First-principles data

r2SCAN+rVV10 gives the reaction AlCH3(g) → AlCH3* (adsorption of a growth species) on H-covered AlN(000-1) (H on three top atoms in four, 1.00 nm² cell) (remark: includes a rearrangement of the surface; its k-points omit Γ, so the gap may be too wide) a slab HOMO level with the molecule adsorbed, relative to the vacuum level of -3.88 eV and a lowest unoccupied state of the adsorbate-covered slab, relative to E_vac of -2.16 eV.